First-principles data

Formula	Symmetry	System	Theory	Remark	Result
gaseous Ti(OiPr)2⁻	-	doublet, anion of: diisopropoxotitanium	ωB97X-D3(BJ)	-	zero-point energy 5.312 eV
an adlayer of CH2CHCH2 on Ni/Si-terminated NiSi(010) (axes b < a < c)	-	1.16 nm² cell	optB88-vdW//rev-vdW-DF2	not checked against measurements; the surface itself rearranges	mean formation energy per adsorbate (1.7 per nm², against CH4(g) and H2(g)) 1.62 eV
surface step CCHCCH₂O* + O* → CCHCCHO* + OH* on the (101̄1) face of ruthenium	-	-	rev-vdW-DF2	-	C-H distance in the transition state (breaking bond) 1.52 Å; H-O distance in the transition state (forming bond) 1.17 Å; magnitude of the transition state's imaginary frequency (rigid slab) 1421 cm-1; net Bader charge on the adsorbate in the transition state -1.86 e; zero-point correction to the forward barrier -0.18 eV
4H-SiC	P63mc	interstitial Mg	HSE06 + a hydrogenic model with r²SCAN's band mass	a lower state may be missing; the host's gap may be too narrow; this method missed its lab check	transition level above valence band (+2/+1) 2.95 eV; transition level below conduction band (+2/+1) 0.19 eV; transition level above valence band (+1/0) 3.09 eV; transition level below conduction band (+1/0) 0.05 eV
InGaZnO₄ (amorphous)	-	O atom (neighbours Ga at 1.81 Å (which has 4 O), Ga at 1.94 Å (5 O), In at 2.07 Å (5 O)), undefected host, quenched structure no. 6	r²SCAN ΔSCF	not checked against measurements; a learned potential made the glass	core-level O 1s binding-energy shift (relative to its element's mean in the defect-free film) 0.32 eV
a-Al₂O₃ with a surface OH coverage of 7.2 per nm²	-	reaction [C6H5S]* + MoO2Cl2 → Cl* + [C6H5S]MoO2Cl at a full inhibitor layer of benzenethiol (bound by PhSH + OH* → C6H5S* + H2O; 2.7 per nm²), less one molecule per cell,, A = 1.11 nm², P = 10 Pa	transition-state theory on HSE06-D3(BJ)//r²SCAN+rVV10	not checked against measurements; one patch of a glass that a learned potential made; the slab has a lower form; with estimated vibrations	Arrhenius activation energy of desorption of the gaseous product (400 °C) 0.88 eV; log10 of the rate constant of desorption of the gaseous product in s⁻¹ (400 °C) 11.7
one titanium atom on an unsupported 1H-phase NbS₂ monolayer with one sulfur vacancy on the upper side	-	initial adsorption site, atom arriving from below	rev-vdW-DF2	-	Bader charge of Ti 1.39 e; Hirshfeld moment of Ti 0.00 μB; net spin moment 0 μB; shortest Ti-S distance 2.22 Å; shortest Ti-Nb distance 2.99 Å
aqueous cleavage of the Si-Si bond of SiH2(OH)-SiH2BH3⁻ (a cluster model of boron-doped silicon) by OH⁻	-	explicit solvation by 3 further H2O, 1 mol dm⁻³ etchant, by an associative mechanism	LC-ωPBE-D3(BJ)/SMD//B3LYP-D4	this method missed its lab check; continuum solvation is poor at so high a charge; B3LYP-D4 and ωB97M-V disagree, so the saddle may be misplaced	Gibbs energy barrier at 25 °C (largest rise from the reactants or any minimum reached first) 107.3 kJ/mol; log10 of the Eyring rate per bond in s⁻¹ (25 °C, 1 mol/L of etchant) -6.0
C	Fd3̄m	under [110] uniaxial tensile stress	HSE06 on r²SCAN geometries	the same calculation in r2SCAN missed its lab check; in r2SCAN an instability sets in before the peak	ideal tensile strength (estimated at r2SCAN's peak strain) 133.5 GPa
RhAl	Pm-3m	randomly placed Rh atoms on Al sites, 11.8 per 100 lattice sites, or 24% of the Al sites	r²SCAN on PBEsol geometries	a cell changed shape, which a film might not allow	density of states at the Fermi level 0.80 states/(eV atom)
Cu₂O(100) with bridging OH at an areal density of 5.6/nm², standing in for copper's native oxide	-	reaction Ru(EtCp)2 → C14H17Ru* + H* (by C-H scission, and then H2O leaves to the gas; Ru(EtCp)2 = bis(ethylcyclopentadienyl)ruthenium) at a full inhibitor layer of acetylacetone (enol) (bound by Hacac + OH* → C5H7O2* + H2O; 2.8 per nm²), A = 1.43 nm², P = 10 Pa	transition-state theory on r²SCAN+rVV10	not checked against measurements; with estimated vibrations	log10 of the rate constant of desorption of the gaseous product in s⁻¹ (250 °C) 1.8; log10 of the forward rate per site in s⁻¹, ignoring the reverse reaction (250 °C) -20.9
chlorine incorporated in place of oxygen in an amorphous oxide of In, Ga and Zn in the atomic ratio 3:1:1	-	-	HISS	a learned potential made the glass; not checked against measurements; some sites trap no further electrons; some of its traps are shallow in r2SCAN, and may ionise in a larger cell	standard deviation over sites of the transition level (+1/-1) 0.37 eV
near-interface oxygen vacancy in a-ZrO₂/a-Al₂O₃	-	distance to interface 2 = 5.6 Å, in a-ZrO₂, Zr coordination number 3	r2SCAN meta-GGA	one site in one model; a nearby site is lower; a lower state of another sort isn't counted; the defect moves or rebonds away from this site; includes a wider rearrangement of the stack; not converged with the cell's size; a lower structure may be missing; the same calculation in HSE06 missed its lab check	transition level above valence band of amorphous ZrO2 (+2/+1) 2.27 eV
bare anatase TiO₂(101)	-	ligand transfer O* + Hacac → O-H* + acac*, which hands acac to a top Ti atom (originally bonded to 5 O), surface unit cell of 1.55 nm²	rev-vdW-DF2//r²SCAN+rVV10	not checked against measurements	adsorption energy before reaction (negative if bound) -1.08 eV; reaction energy (from the separated reactants to the product) -1.19 eV
SiO2 on Si(001) under 1.5% biaxial tension	-	Si dangling bond (backed by three Si, a centre of the Pb family) (charge 0; spin moment 1 μB; 0.9 Å into the Si from the interface; nearest its centre are Si at 0.0 Å, Si at 2.3 Å and Si at 2.3 Å) in a stack	PBEsol on HSE06 geometries	atoms' shifts narrowly missed their lab check; one small model of the interface	initial-state Si 2p binding-energy shift caused by the defect (mean over 3 atoms 3.8 Å from the defect's centre) 0.02 eV; initial-state O 1s binding-energy shift caused by the defect (one atom 3.8 Å from the defect's centre) 0.01 eV; initial-state Si 2p binding-energy shift caused by the defect (mean over 2 atoms 3.9 Å from the defect's centre) 0.00 eV; initial-state Si 2p binding-energy shift caused by the defect (one atom 4.1 Å from the defect's centre) 0.00 eV; initial-state O 1s binding-energy shift caused by the defect (mean over 2 atoms 4.2 Å from the defect's centre) -0.01 eV; initial-state Si 2p binding-energy shift caused by the defect (one atom 4.3 Å from the defect's centre) 0.00 eV
low quartz (SiO₂)	-	N in an interstitial position (Nᵢ), charge +1, C1 symmetry, atom: the defect's N, with 1 O and 2 Si as neighbours	r2SCAN meta-GGA	-	on-site force constant (stiffest axis, with all other atoms held) 72.1 eV/Å²; on-site force constant (middle axis, with all other atoms held) 31.3 eV/Å²; on-site force constant (softest axis, with all other atoms held) 11.0 eV/Å²
In-Ga-Zn oxide (amorphous, 1:3:2 metal atomic ratio)	-	O atom (bonded to 1 In and 2 Zn; 3.87 Å from the defect) at interstitial H (charge -1; as a hydroxyl; nearest metals Zn at 2.6 Å, In at 2.6 Å, In at 2.7 Å, Ga at 3.0 Å and Ga at 3.1 Å)	HSE06 on r²SCAN geometries	such values missed their lab check; a learned potential made the glass; metals trap two of the electrons, and in HSE06 such forms are almost never as stable as charge +1	quadrupole coupling C_Q of ¹⁷O 4.25 MHz
N on O's site in a stack of orthorhombic Hf0.5Zr0.5O2 between TiN(111) electrodes with 5.6 more O per nm²	-	1.5 Å from the electrode's outer plane at interface 1, at a site bonded to 2 Hf + 3 Ti, 6.3×10¹³ per cm²	r2SCAN meta-GGA	one site in one model; the oxide holds a little charge at the Fermi level; only its sign was checked against measurements	shift of the electron barrier (positive if the effective work function rises) 0.08 eV
the first intermediate in the aqueous cleavage of the Si-N bond of Si(NH2)2(OH)-NH2 (a cluster model of silicon nitride) by water (helped by H3PO4)	-	3 further explicit waters, etchant at 1 mol/L, associative path; at this point: adduct	ωB97M-V/SMD//B3LYP-D4	-	Si-N Wiberg bond order (bond to the leaving group) 0.44; intrinsic atomic orbital charge on the central Si 1.77 e; intrinsic atomic orbital charge on the leaving N -0.78 e
Σ17 symmetric tilt CSL boundary with GB plane (334) and rotation axis [11̄0] in fcc Cu	-	-	LAK + Landauer transport	the same calculation in r2SCAN missed its lab check; a lower structure may exist; may depend on the cell's size	specific resistance 0.114 fΩ m²; mean electron reflection probability 11.3 %; Landauer conductance per area 0.9883 ×10¹⁵ S/m²
O-precovered Ir(211) (3.7 O per nm²) with adsorbed CCH₂CH₂C	-	1.09 nm² surface supercell	rev-vdW-DF2	this method missed its lab check on clean surfaces	formation energy (against CH4(g) and H2(g)) 3.16 eV; change in adsorption energy from the clean surface (positive if weaker) 0.64 eV
a C dangling bond (backed by three Si) near the interface of Al2O3 on 4H-SiC(0001)	-	1.1 Å into the 4H-SiC from interface 2, the C face, (000-1), of 4H-SiC against Al2O3	TASK	one site in one model; shallow levels aren't counted	stable charge with the Fermi level at the VBM of 4H-SiC 0.00 e; stable charge with the Fermi level at the CBM of 4H-SiC -1 e
gas-phase dissociation Ir(C5Me5)(C2H4)2 → Ir(C5Me5)(C2H4) + C2H4	-	-	r²SCAN-D4//ωB97X-D3(BJ)	not checked against measurements	bond dissociation energy at 0 K 2.09 eV
ferroelectric Pca21-phase Hf₀.₇₅Zr₀.₂₅O₂ with uncompensated V_O (3.12% of O sites)	-	zero stress, one Hf₂₄Zr₈O₆₂ special quasirandom structure (SQS)	GGA-PBEsol	not checked against measurements	lattice constant a 5.234 Å; lattice constant b 5.026 Å; lattice constant c 5.030 Å
single Cd atom on unsupported single-vacancy (SV) graphene, one C removed and the 3 vacancy-edge atoms exchanged for N	-	at the site where it adsorbs	r²SCAN+rVV10	this method missed its lab check	distance from the sheet's mid-plane 1.85 Å
gas-phase reaction HfCpCl3 + C6H5OH → Hf(OC6H5)CpCl2 + HCl	-	second reactant: a molecular model of a phenolic hydroxyl; surface modeled: an oxidised carbon mask, or a resist	ωB97M-V//ωB97X-D3(BJ)	not checked against measurements	activation enthalpy at 298 K (from separated reactants, singlet path) 18.0 kJ/mol
polar orthorhombic (Pca21) Hf0.5Zr0.5O2 with La on 6.25% of the cation sites and compensating vacancies on 1.56% of the O sites	-	(111) film at +1% biaxial strain, one quasi-random Hf15Zr15La2O63 cell, uniform polarization reversal through the tetragonal structure	r²SCAN+rVV10	the tetragonal structure is no minimum here, so the path may pass by others	mean travel of the anions relative to the cations 0.508 Å; effective charge of an anion over its travel -1.95 e
amorphous InZnO_x (In/Zn = 1/5)	-	Zn atom (neighbours O at 1.97, 2.02, 2.02 and 2.22 Å; H at 1.67 Å; nearest metal Zn at 2.86 Å; 1.67 Å from the defect) at interstitial H (charge 0; as H on metal; nearest metals Zn at 1.7 Å, Zn at 1.7 Å, Zn at 2.6 Å, Zn at 2.8 Å and Zn at 2.9 Å)	LAK on r²SCAN geometries	a learned potential made the glass; this form is never the stable one in HSE06	net s spin on the atom (in its PAW sphere) -0.009 electrons; net p spin on the atom (in its PAW sphere) 0.004 electrons; net d spin on the atom (in its PAW sphere) 0.083 electrons
gaseous InH2(NMe2)⁻	-	doublet, anion of: (dimethylamido)dihydridoindium	ωB97X-D3(BJ)	-	zero-point energy 2.474 eV
GaN	-	F–H defect pair (Fᵢ–Hᵢ), charge 0, atom: F with 3 Ga at 1.94 to 2.15 Å and 5 N at 2.31 to 2.43 Å, part of the defect	r²SCAN ΔSCF	such values missed their lab check, which had only other elements	core-level F 1s binding-energy shift (relative to F on N's site at charge +2) -3.00 eV; initial-state part of the F 1s shift (relative to F on N's site at charge +2) -3.44 eV; final-state (screening) part of the F 1s shift (relative to F on N's site at charge +2) 0.44 eV
breaking of the Si-O bond in a cluster model of SiO₂, Si(OH)₂F-OSi(OH)₃, on reaction with NH₂O⁻ in the aqueous phase	-	explicit solvation by 3 further H2O, 1 mol dm⁻³ etchant, by an associative mechanism	r²SCAN-D4/SMD//B3LYP-D4	this method missed its lab check	Gibbs energy barrier at 25 °C (largest rise from the reactants or any minimum reached first) 64.3 kJ/mol; log10 of the Eyring rate per bond in s⁻¹ (25 °C, 1 mol/L of etchant) 1.5
NH₃* on Co/Si-terminated CoSi₂(110)	-	1.21 nm² surface supercell	rev-vdW-DF2	not checked against measurements	mean adsorption energy per adsorbate (negative if bound) (0.8 per nm²) -1.03 eV; mean adsorption energy per adsorbate (negative if bound) (3.3 per nm²) -0.85 eV; mean adsorption energy per adsorbate (negative if bound) (4.9 per nm²) -0.68 eV